| crystal | case | functional | result |
|---|---|---|---|
| Mg-Nb co-doped Pbcn HfO2 (3.12 cat.% Mg, 6.25 cat.% Nb) | stress-free, one quasi-random Hf29Nb2MgO64 cell | r²SCAN+rVV10 | average Bader charge per Nb atom 2.91 e; average Bader charge per Hf atom 2.74 e; average Bader charge per Mg atom 1.77 e; average Bader charge per O atom -1.36 e |
| Ca-Nb co-doped Pbcn HfO2 (6.25 cat.% Ca, 12.5 cat.% Nb) | stress-free, one quasi-random Hf26Nb4Ca2O64 cell | r²SCAN+rVV10 | average Bader charge per Nb atom 2.89 e; average Bader charge per Hf atom 2.73 e; average Bader charge per Ca atom 1.60 e; average Bader charge per O atom -1.34 e |